triclinic Pt8PdAl2 in P-1, triclinic by r²SCAN -> density of states within about 0.4 eV of the Fermi level 0.664 states/eV per atom
Y2Ga2Se in R-3m by WC (remark: doubtful: it includes the strain energy of another functional's geometry) -> formation energy -1.2 eV per atom
(10-10) hexagonal Mg6ZnIn2 surface in P-62m, hexagonal, 21.0 Å thin film by PET-OMat-S (machine-learned potential) -> surface energy 0.6 J/m²
monoclinic TaNb3N4O4 in Cm, monoclinic by DFT-LDA -> electron effective mass 0.77 electron masses
trigonal CsInBiH in P3m1, trigonal by MVS -> hole mass (harmonic mean over directions) 0.159 m_e
rhombohedral PbGe2Br6 in R-3m, rhombohedral, neutral vacancy on the Ge sublattice, 36 atoms per supercell by rVV10 (remark: doubtful: the moment doesn't fit the electron count, so bands are partly filled on this k-mesh) -> net spin moment of the cell 1.556 μB, largest spin moment on one atom 0.142 μB
monoclinic Zn3SbI3 in Pm, monoclinic, neutral Zn self-interstitial, 28 atoms per supercell by RS-DDH -> calculated widest gap near the Fermi level 2.325 eV, calculated gap between filled and empty levels 2.325 eV
(1 0 1) tetragonal Cs2PoCl2Br4 surface in I4/mmm, tetragonal, 12.5 Å thin film by r²SCAN -> surface energy 0.1 J/m²
(11-20) rhombohedral RuCoNi2 surface in R-3m, rhombohedral, 7.6 Å thin film by HSE -> calculated band gap 0.0 eV
(1 0 0) tetragonal HfCoSi surface in P4/nmm, tetragonal, 11.1 Å thin film by r²SCAN+rVV10 -> surface energy 2.9 J/m²
Nb2Cr in I4/mmm, neutral H interstitial, 27-atom cell, Cr-rich by HSE (remark: doubtful: it includes the strain energy of another functional's geometry) -> formation energy -0.5 eV
rhombohedral Cs5AuP2 in R-3m, rhombohedral by GGA-PBEsol -> elastic Debye temperature 118.3 K
kotoite-type Co3B2O6, Fe-on-Co substitution (site 1 of 2), 1 of 12 replaced by r²SCAN (remark: not the ground state) -> substitution energy -0.2 eV
tetragonal Pt4Ni8Al11Ga in I4/mmm, tetragonal by DFT-LDA -> density of states within about 0.4 eV of the Fermi level 0.400 states/eV per atom
SrSnS2 in Cm by HSE -> formation energy -1.3 eV per atom
(0 0 1) scheelite ErCrO4 surface, 5.6 Å thin film by GGA-PBEsol -> work function 4.8 eV